- zinc blende ZnSe, neutral vacancy on the Zn sublattice, Zn-rich: r²SCAN E_form 3.74 eV
- BiMg2O4 (Fd-3m), neutral vacancy on the Mg sublattice, Mg-rich: r²SCAN E_form 7.20 eV
- pyrochlore-type PbTcO3, neutral vacancy on the O sublattice, O-rich: r²SCAN E_form 4.33 eV
- Sc3CrO6 (R-3), neutral vacancy on the Sc sublattice, Sc-rich: r²SCAN E_form 10.23 eV
- MnPt2 (I4_1/amd), neutral vacancy on the Mn sublattice, Mn-rich: r²SCAN E_form 2.57 eV
- ZnSiSb2 (I-42d), neutral Zn vacancy, Zn-rich: r²SCAN E_form 1.44 eV
- Sc8C2N3 (C2/m), neutral vacancy on the N sublattice, N-rich: r²SCAN E_form 4.18 eV
- Ti3CO3 (P2_1/m), neutral vacancy on the O sublattice, O-rich: r²SCAN E_form 5.60 eV
- CuGeAsS (R3m), neutral Cu vacancy, Cu-rich: r²SCAN E_form 0.61 eV
- Ga4TiO8 (C2/m), neutral vacancy on the O sublattice, O-rich: HSE E_form 4.05 eV
- ZrTi3N (Pm-3m), neutral vacancy on the N sublattice, N-rich: r²SCAN E_form 3.94 eV
- Ba6Ge5N2 (Pmmn), neutral vacancy on the N sublattice, N-rich: r²SCAN E_form 1.51 eV
- LaGeS3 (P21/c), neutral S vacancy, S-rich: r2SCAN+rVV10 E_form 1.78 eV
- Hf2BN (Cmcm), neutral N vacancy, N-rich: r²SCAN E_form 3.63 eV
- delafossite silver indium oxide (R-3m), neutral vacancy on the O sublattice, O-rich: HSE E_form 3.23 eV
- orthorhombic perovskite calcium titanium trioxide, neutral vacancy on the O sublattice, O-rich: r²SCAN E_form 5.68 eV
- CaAg2Ge2 (I4/mmm), neutral vacancy on the Ca sublattice, Ca-rich: r²SCAN E_form 3.70 eV
- KMgBi (P4/nmm), neutral Mg vacancy, Mg-rich: r²SCAN E_form 2.47 eV
- AcPt2In (Pnma), neutral vacancy on the Pt sublattice, Pt-rich: r²SCAN E_form 1.58 eV
- ludwigite-type Ni2GaO2(BO3), neutral vacancy on the O sublattice, O-rich: r2SCAN+U E_form 5.29 eV
- La6Ir3Ag (Cm), neutral vacancy on the Ir sublattice, Ir-rich: r²SCAN E_form 1.70 eV
- Rh2Al9 (P2_1/c), neutral vacancy on the Al sublattice, Al-rich: r²SCAN E_form 1.43 eV
- FeB-type zirconium monogermanide, neutral vacancy on the Zr sublattice, Zr-rich: r²SCAN E_form 3.24 eV
- PrPdSnH2 (P63/mmc), neutral Pr vacancy, Pr-rich: r²SCAN E_form 4.44 eV
- Hf6CN2 (P-31m), neutral vacancy on the C sublattice, C-rich: r²SCAN E_form 2.28 eV
- BaFeF4 (Cmc21), neutral Fe vacancy, Fe-rich: r²SCAN E_form -0.55 eV
- K4Ni3O6 (P1), neutral vacancy on the Ni sublattice, Ni-rich: r2SCAN+U E_form 3.84 eV
- LaPtInH2 (P63/mmc), neutral La vacancy, La-rich: r²SCAN E_form 3.33 eV
- ScMnPt2 (I4/mmm), neutral Pt vacancy, Pt-rich: r²SCAN E_form 1.93 eV
- ThHfZr2N4 (R3m), neutral vacancy on the N sublattice, N-rich: r²SCAN E_form 3.69 eV
- Sr2NiTaO6 (I4/m), neutral vacancy on the O sublattice, O-rich: r²SCAN E_form 2.02 eV
- Ag2SnSe3 (Cmc2_1), neutral vacancy on the Ag sublattice, Ag-rich: r²SCAN E_form 0.69 eV